First-principles data

Task: estimate the r2SCAN+rVV10 result for Ag₂ZnSiS₄ [Pc].
Answer: incompressibility 71 GPa

Task: estimate the r2SCAN+U result for Fe₄Ti₃O₁₂ [P1].
Answer: D_calc 4.24 g/cc and decomposition energy ΔEd (compound minus competing phases) 181 meV per atom

Task: estimate the r2SCAN+U+rVV10 result for Cr₃Si₄O₁₂ [P1̄].
Answer: D_calc 3.44 g/cc and decomposition energy ΔEd (compound minus competing phases) 60 meV per atom

Task: estimate the r2SCAN+U result for YFeSc₂O₆ [Ibca].
Answer: volume per atom 12.3 Å³/atom

Q: What does r²SCAN give for Mg₇Mn₄AlH₂₄ [P4̄2m]?
A: The maximum local magnetic moment is 0.63 μB, the magnetization is 0.00 T and the ferromagnetic stabilization energy relative to the lowest competing magnetic order is -3 meV per magnetic atom.

Task: estimate the r2SCAN+rVV10 result for NiAuSn₂Bi₄ [C2/m].
Answer: D_calc 9.98 g/cc, decomposition energy ΔEd (compound minus competing phases) 26 meV per atom, crystal binding energy relative to isolated atoms 3.31 eV/atom and D(EF) 0.31 per eV per atom

Q: What does r²SCAN give for a (100)-oriented surface of Mg₂AsN₃ [Cmc2₁]?
A: The ionization potential (IP) is 4.49 eV.

Task: estimate the r2SCAN, with a whole hole result for LaYCo2C2 [P-4m2] (element: C, hole: whole).
Answer: X-ray absorption cross section at the first maximum of the carbon K edge in the full-core-hole approximation 1.646 Mb